Computed values

CsLaTe2(11-20) surface in No. 160, 9.3 Å thin film / HSE06 / CBM depth below vacuum 2.3 eV
Ga2Se5 in No. 12 / PET-MAD-S 1.6+D3(BJ) (machine-learned potential) / compression modulus 23 GPa
Bi2Ge3O9 in No. 176, Ta incorporated on the Ge sublattice, 1-in-6 replacement / PBEsol / calculated maximum bandgap in the neighbourhood of the Fermi energy 2.861 eV / calculated highest occupied to lowest unoccupied eigenvalue gap 0.000 eV
Bi4YIn3O12 in P1 / r2SCAN / density ρ 8.374 g/cm^3 / average distance from each atom to its closest neighbor 2.175 Å / lattice parameter a 5.667 Å / lattice constant b 6.033 Å / lattice parameter c 8.475 Å / average nearest-neighbor distance around In (CN = 6) 2.201 Å
ZrTiGe2Te2 in P4mm / PBEsol / lattice parameter a 3.794 Å / lattice parameter c 8.309 Å / density ρ 7.489 g/cm^3 / average distance from each atom to its closest neighbor 2.793 Å / average nearest-neighbor distance around Ge (CN = 8) 2.742 Å
MgNi2Sb(110) surface in No. 225, 10.8 Å thin film / rVV10 (remark: doubtful: it includes the strain energy of another functional's geometry) / surface energy 0.8 J m-2
In4AsSb3 in C2/m, (010) surface, 10.4 Å film / r2SCAN / work function Φ 4.6 eV
Ni5GeSi in No. 123, Al incorporated on the Ge sublattice, 1-in-4 replacement / PBEsol / N(E) within ~0.4 eV of E_F 0.614 states/eV per atom
Mg4AgIn5(110) surface in No. 123, 6.8 Å thin film / HSE03 / calculated E_gap 0.0 eV
Mg4Cu5Zn in P4/mmm, (110) surface, 8.7 Å film / HSEsol / calculated E_gap 0.0 eV
NiMoO4 in No. 63 / r2SCAN+rVV10 / calculated E_gap 2.4 eV; vs experiment: NiMoO4 (C2/m): band gap = 2.0 eV
BaPd2Cu3 in P6/mmm, neutral Ba interstitial, 36-atom cell, from the pure elements / HSE06 (remark: doubtful: it includes the strain energy of another functional's geometry) / defect formation energy 2.6 eV
VMo(100) surface in No. 59, 9.2 Å thin film / PET-OMat-S (machine-learned potential) / surface energy 3.0 J m-2
ordered LiIn0.5Ga0.5S2 in No. 82 / mTASK / hole effective mass m_h* harmonically averaged over directions 0.789 m_e
SrWO4 in No. 15, Ta incorporated on the Sr sublattice, 1-in-4 replacement / HSE06 (remark: doubtful: a hybrid seldom loses a moment, so this one has probably kept a false state from its start) / calculated maximum bandgap in the neighbourhood of the Fermi energy 3.530 eV / calculated highest occupied to lowest unoccupied eigenvalue gap 0.000 eV / total magnetic moment per cell 0.028 μ_B / max. atomic spin moment m_s 0.004 μ_B
MgTiNb2O8 in No. 5, Ge incorporated on the Nb sublattice (8-fold site), 1-in-4 replacement / PBE0 (remark: doubtful: it relaxed to a cell whose proportions differ from the given one's by over 8%) / calculated maximum bandgap in the neighbourhood of the Fermi energy 3.325 eV / total magnetic moment per cell 1 μ_B / max. atomic spin moment m_s 0.414 μ_B
TiGa3O6 in No. 146 / MACE-MPA-0 (machine-learned potential) / formation energy -2.2 eV atom⁻¹
ordered In0.75Ga0.25As0.5Sb0.5 in No. 25, Pb incorporated on the In sublattice (site 2 of 2), 1-in-12 replacement / r2SCAN / substitution energy 1.2 eV
Hf2Zr6ON in No. 225 / PBEsol / N(E) within ~0.4 eV of E_F 0.804 states/eV per atom / shear modulus (VRH average) 77.21 GPa / E_VRH 196.5 GPa / highest zone-center phonon frequency of the computed cell 543.3 cm⁻¹ / ΔH_mix relative to HfZr3O (Pm-3m) and HfZr3N (Pm-3m) -11.05 meV atom⁻¹ / Poisson's ratio (Hill) 0.273
Pd8Cu2In in No. 12 / r2SCAN / average volume per atom 15 Å³/atom
La3Pt8Zn in No. 8 / PBEsol / lattice parameter a 9.406 Å / lattice constant b 5.431 Å / lattice parameter c 9.378 Å
ordered Pt3Al0.5Ga0.5 in No. 121 / r2SCAN / average volume per atom 15 Å³/atom
Ir3Zn(100) surface in No. 44, 4.1 Å thin film / LDA / N(E) within ~0.2 eV of E_F 1.452 states/eV per atom
two-layer pseudowollastonite (CaSiO3) in No. 15, Zr incorporated on the Ca sublattice (site 2 of 2), 1-in-6 replacement / PBEsol (remark: doubtful: two programs disagree under PBEsol) / max. atomic spin moment m_s 0.821 μ_B